DFT results

ordered GaAs$_{0.75}$P$_{0.25}$ (P$\bar{4}$3m, No. 215) by HSE06 hybrid DFT (remark: doubtful: it includes the strain energy of another functional's geometry) → energy of mixing from GaP and GaAs in the F-43m structure 6.106 meV/atom